Calculated properties

## Pm-3m FeCo(110) on P63/mmc AgAlO2(10-10)
r²SCAN+rVV10 results
minimum distance across the interface d_min: 1.91 Å
dipole-induced potential shift at the interface: 0.0862 eV

## Fm-3m Al(111) on R-3c InF3(0001)
r²SCAN+rVV10 results
minimum distance across the interface d_min: 1.77 Å
dipole-induced potential shift at the interface: -0.789 eV

## Fd-3m Ge(110) on F-43m InP(100), fit 2
r²SCAN+rVV10 results
minimum distance across the interface d_min: 2.43 Å

## Fm-3m Pt(110) on P2/c LuTaO4(010)
r²SCAN+rVV10 results
minimum distance across the interface d_min: 2.07 Å
dipole-induced potential shift at the interface: 0.464 eV

## hexagonal Zr(10-11)/triclinic In4Sn3O12(01-1) stack
r²SCAN+rVV10 results
minimum distance across the interface d_min: 2.00 Å
dipole-induced potential shift at the interface: -1.38 eV

## WC-type MoP(0001)/TiO2(112) [I41/amd] stack
r²SCAN+rVV10 results
minimum distance across the interface d_min: 1.96 Å
dipole-induced potential shift at the interface: -1.19 eV

## trigonal TiSe2(0001)/fluorite CaF2(111) stack
r²SCAN+rVV10 results
minimum distance across the interface d_min: 2.98 Å
dipole-induced potential shift at the interface: -0.0607 eV

## hexagonal PbI2(0001) [4H polytype]/cubic Si(111) stack
r²SCAN+rVV10 results
minimum distance across the interface d_min: 2.80 Å

## cubic AuZn(111)/hexagonal BaAgP(0001) stack
r²SCAN+rVV10 results
minimum distance across the interface d_min: 3.41 Å
dipole-induced potential shift at the interface: 2.87 eV

## cubic VH2(110)/orthorhombic Sr3GeO(100) stack
r²SCAN+rVV10 results
minimum distance across the interface d_min: 2.25 Å
dipole-induced potential shift at the interface: 1.99 eV

## tetragonal ZrSiSe(001)/rhombohedral Sb2TeSe2(0001) stack
r²SCAN+rVV10 results
minimum distance across the interface d_min: 3.72 Å

## Fm-3m TiC(100) on Fm-3m Mg2Sn(110)
r²SCAN+rVV10 results
minimum distance across the interface d_min: 2.15 Å
dipole-induced potential shift at the interface: 0.977 eV

## P63/mmc Ti2AlN(0001) on C2/c SrGa4O7(110)
r²SCAN+rVV10 results
minimum distance across the interface d_min: 2.09 Å
dipole-induced potential shift at the interface: 1.85 eV

## orthorhombic SrSn(010)/monoclinic Bi2Se3O10(100) stack, lattice match 2
r²SCAN+rVV10 results
minimum distance across the interface d_min: 2.35 Å
dipole-induced potential shift at the interface: -3.14 eV

## CdSb-type ZnAs(100)/pyrochlore La2Sn2O7(100) stack
r²SCAN+rVV10 results
minimum distance across the interface d_min: 1.80 Å

## fcc Pd(111)/cubic CaO(100) stack
r²SCAN+rVV10 results
minimum distance across the interface d_min: 2.27 Å
dipole-induced potential shift at the interface: 2.48 eV